1. Al4Ta11 (P2/m): r2SCAN compression modulus 185 GPa
2. O15Pd2V8 (C2/c): r2SCAN volume per atom 10.2 Å³/atom
3. Ge3Ti2 (Cmce): r2SCAN magnetic moment per atom 0.00 Bohr magnetons per atom
4. Pr5Sn3 (P63/mcm), no spin: r2SCAN volume per atom 33.0 Å³/atom